Relaxed structures from a DFT study of the reaction O-H* + O-BCl2* → (O)2BCl* + HCl (later ligand exchange; following O-H* + BCl3 → O-BCl2* + HCl; the grafted B is bonded to one O of the surface) on hydroxylated α-Al2O3(0001), with 15.3 bridging OH per nm²

They can include metastable forms and reference structures, such as a clean host or a free molecule. Learned potentials proposed many of the starting structures, and made any amorphous part.

A slab (Al49BClH19O84), relaxed in r2SCAN+rVV10 with the first 35 atoms held:
154
Lattice="12.5758 0 0 -6.2879 10.891 0 0 0 22.5" pbc="T T F"
Al 0.001 0 6
Al 8.085 1.556 6
Al 3.594 3.112 6
Al -0.897 4.668 6
Al 7.187 6.224 6
Al 2.696 7.78 6
Al -1.796 9.335 6
O 11.002 0.59 6.137
O 1.299 1.069 6.137
O 3.871 1.453 6.137
O 6.511 2.146 6.137
O 9.383 2.625 6.137
O -0.621 3.009 6.137
O 2.019 3.702 6.137
O 4.892 4.181 6.137
O 7.464 4.565 6.137
O -2.472 5.258 6.137
O 0.401 5.737 6.137
O 2.972 6.121 6.137
O 5.612 6.814 6.137
O -4.091 7.293 6.137
O -1.519 7.677 6.137
O 1.121 8.369 6.137
O 3.994 8.848 6.137
O 6.565 9.233 6.137
O -3.37 9.925 6.137
O -0.498 10.404 6.137
O 2.074 10.788 6.137
Al 5.39 1.038 7.002
Al 0.899 2.594 7.002
Al 8.984 4.149 7.002
Al 4.492 5.705 7.002
Al 0.001 7.261 7.002
Al -4.49 8.817 7.002
Al 3.594 10.373 7.002
Al 2.694 0.52 7.283
Al 10.782 2.074 7.281
Al 6.288 3.633 7.285
Al 1.797 5.185 7.28
Al -2.696 6.742 7.278
Al 5.39 8.297 7.284
Al 0.9 9.855 7.276
O 4.279 0.065 8.286
O 6.789 0.559 8.286
O 9.602 0.937 8.276
O -0.215 1.617 8.282
O 2.3 2.11 8.279
O 5.106 2.489 8.283
O 7.868 3.181 8.283
O 10.381 3.673 8.281
O 0.616 4.034 8.266
O 3.375 4.735 8.287
O 5.889 5.227 8.281
O 8.699 5.602 8.285
O -1.118 6.289 8.271
O 1.401 6.787 8.269
O 4.205 7.155 8.286
O 6.969 7.843 8.285
O -3.096 8.337 8.275
O -0.289 8.715 8.267
O 2.482 9.406 8.274
O 4.994 9.894 8.281
O -4.774 10.265 8.282
Al 8.093 1.564 9.149
Al -0.889 4.659 9.141
Al -1.8 9.329 9.133
Al 3.591 3.11 9.159
Al 7.182 6.221 9.159
Al 2.696 7.787 9.153
Al -6.283 10.888 9.159
Al 5.386 1.044 9.616
Al 0.895 2.586 9.615
Al 8.984 4.159 9.621
Al 4.478 5.709 9.624
Al -0.003 7.249 9.582
Al -4.503 8.816 9.618
Al 3.608 10.37 9.607
O 8.376 0.136 10.446
O 0.216 5.599 10.395
O -1.517 7.911 10.441
O 1.289 8.283 10.418
O 11.186 0.479 10.471
O 1.115 0.958 10.473
O 3.873 1.674 10.473
O 6.692 2.033 10.479
O 9.195 2.528 10.473
O -0.626 3.226 10.464
O 2.198 3.583 10.466
O 4.702 4.08 10.473
O 7.467 4.793 10.475
O -2.281 5.158 10.483
O 2.94 6.347 10.48
O 5.791 6.699 10.479
O 8.307 7.192 10.476
O 3.791 8.738 10.468
O 6.555 9.45 10.473
O -3.184 9.814 10.466
O -0.672 10.286 10.485
Al 0.947 9.87 11.304
Al 2.702 0.519 11.401
Al 10.779 2.078 11.399
Al 6.285 3.64 11.404
Al 1.759 5.184 11.388
Al -2.664 6.752 11.392
Al 5.362 8.283 11.407
Al 12.551 0.012 11.731
Al 8.051 1.576 11.729
Al 3.561 3.157 11.735
Al -0.906 4.693 11.709
Al 7.189 6.251 11.736
Al 2.609 7.758 11.739
Al -1.825 9.342 11.691
O -1.111 6.322 12.513
O 1.301 6.729 12.51
O 6.923 0.382 12.587
O 9.591 1.107 12.571
O -0.432 1.536 12.631
O 2.46 1.991 12.613
O 5.102 2.675 12.582
O 7.652 3.086 12.642
O -2.037 3.584 12.616
O 0.614 4.21 12.575
O 3.12 4.687 12.607
O 6.06 5.122 12.617
O 8.756 5.79 12.581
O 4.152 7.309 12.578
O 6.747 7.761 12.636
O -2.908 8.215 12.612
O -0.256 8.685 12.605
O 2.239 9.309 12.592
O 5.12 9.774 12.607
H 3.015 9.894 12.636
O -4.765 10.428 12.574
O -2.183 10.84 12.632
H 4.842 0.583 12.657
H 0.313 2.16 12.672
H 8.416 3.687 12.678
H 3.839 5.335 12.678
H 7.475 8.405 12.663
B 0.006 7.074 12.934
H 7.332 0.103 13.411
H 0.823 4.55 13.449
H 9.764 1.341 13.483
H 2.821 1.741 13.466
H 5.266 2.926 13.491
H -1.649 3.316 13.453
H 6.417 4.85 13.465
H 8.896 6.039 13.495
H 4.27 7.504 13.508
H -2.549 7.984 13.475
H -0.12 9.081 13.478
H 5.464 9.498 13.46
H -4.602 10.67 13.486
Cl -0.062 7.207 14.899

A slab (Al49BClH19O84), relaxed in r2SCAN+rVV10 with the first 35 atoms held:
154
Lattice="12.5758 0 0 -6.2879 10.891 0 0 0 22.5" pbc="T T F"
Al 0.001 0 6
Al 8.085 1.556 6
Al 3.594 3.112 6
Al -0.897 4.668 6
Al 7.187 6.224 6
Al 2.696 7.78 6
Al -1.796 9.335 6
O 11.002 0.59 6.137
O 1.299 1.069 6.137
O 3.871 1.453 6.137
O 6.511 2.146 6.137
O 9.383 2.625 6.137
O -0.621 3.009 6.137
O 2.019 3.702 6.137
O 4.892 4.181 6.137
O 7.464 4.565 6.137
O -2.472 5.258 6.137
O 0.401 5.737 6.137
O 2.972 6.121 6.137
O 5.612 6.814 6.137
O -4.091 7.293 6.137
O -1.519 7.677 6.137
O 1.121 8.369 6.137
O 3.994 8.848 6.137
O 6.565 9.233 6.137
O -3.37 9.925 6.137
O -0.498 10.404 6.137
O 2.074 10.788 6.137
Al 5.39 1.038 7.002
Al 0.899 2.594 7.002
Al 8.984 4.149 7.002
Al 4.492 5.705 7.002
Al 0.001 7.261 7.002
Al -4.49 8.817 7.002
Al 3.594 10.373 7.002
Al 2.696 0.52 7.283
Al 10.78 2.072 7.283
Al 6.288 3.629 7.286
Al 1.799 5.186 7.279
Al -2.696 6.744 7.276
Al 5.39 8.3 7.283
Al 0.899 9.856 7.28
O 4.276 0.065 8.284
O 6.789 0.558 8.284
O 9.601 0.938 8.281
O -0.214 1.622 8.284
O 2.3 2.115 8.281
O 5.108 2.488 8.282
O 7.87 3.178 8.288
O 10.381 3.674 8.286
O 0.617 4.041 8.274
O 3.376 4.733 8.287
O 5.89 5.224 8.28
O 8.701 5.601 8.287
O -1.118 6.283 8.27
O 1.399 6.779 8.27
O 4.205 7.153 8.282
O 6.966 7.845 8.28
O -3.098 8.338 8.272
O -0.292 8.71 8.268
O 2.486 9.407 8.268
O 4.996 9.897 8.278
O -4.774 10.269 8.281
Al -0.889 4.666 9.129
Al 7.178 6.223 9.147
Al 2.695 7.789 9.144
Al -1.804 9.331 9.148
Al 0.002 0 9.158
Al 8.089 1.554 9.162
Al 3.598 3.108 9.162
Al 5.389 1.032 9.621
Al 0.908 2.586 9.617
Al 8.978 4.147 9.619
Al 4.478 5.705 9.621
Al 0.004 7.266 9.585
Al -4.497 8.83 9.61
Al 3.597 10.373 9.613
O 0.197 5.625 10.439
O -1.537 7.872 10.426
O 1.322 8.281 10.394
O 8.366 0.125 10.461
O 11.189 0.48 10.472
O 1.123 0.958 10.474
O 3.873 1.676 10.47
O 6.692 2.029 10.481
O 9.197 2.525 10.481
O -0.622 3.228 10.465
O 2.193 3.596 10.477
O 4.704 4.079 10.474
O 7.468 4.79 10.479
O -2.29 5.156 10.499
O 2.95 6.348 10.481
O 5.792 6.696 10.472
O 8.289 7.195 10.459
O 3.817 8.738 10.457
O 6.564 9.454 10.469
O -3.172 9.799 10.468
O -0.673 10.275 10.469
Al -2.72 6.769 11.337
Al 2.725 0.501 11.401
Al 10.773 2.068 11.397
Al 6.284 3.626 11.406
Al 1.774 5.214 11.406
Al 5.382 8.292 11.4
Al 0.922 9.827 11.373
Al -0.011 0.018 11.729
Al 8.044 1.546 11.747
Al 3.555 3.159 11.739
Al -0.888 4.657 11.677
Al 7.167 6.237 11.718
Al 2.663 7.793 11.718
Al -1.748 9.321 11.726
O 1.353 6.804 12.538
O -0.198 8.689 12.505
O 6.906 0.383 12.587
O 9.604 1.117 12.575
O -0.421 1.546 12.629
O 2.457 1.988 12.614
O 5.096 2.678 12.583
O 7.651 3.074 12.647
O -2.014 3.598 12.638
O 0.622 4.258 12.593
O 3.125 4.697 12.613
O 6.061 5.114 12.622
O 8.742 5.82 12.606
O -1.139 6.305 12.582
O 4.188 7.31 12.568
O 6.767 7.759 12.626
O -2.896 8.214 12.605
H 7.491 8.409 12.638
O 2.295 9.327 12.586
O 5.141 9.778 12.605
H 3.052 9.934 12.613
O -4.757 10.423 12.575
O -2.181 10.835 12.623
H 4.86 0.557 12.673
H 0.342 2.147 12.668
H 8.417 3.669 12.695
H 3.853 5.336 12.686
B 0.171 7.418 12.95
H 7.173 0.036 13.443
H -1.59 3.266 13.435
H 9.762 1.316 13.497
H 2.831 1.734 13.461
H 5.264 2.92 13.494
H 0.823 4.623 13.459
H 6.435 4.831 13.459
H -1.463 6.133 13.478
H 8.729 6.263 13.457
H 4.292 7.528 13.494
H -2.568 8.088 13.501
H 5.482 9.505 13.459
H -4.589 10.673 13.484
Cl -0.095 7.279 14.891
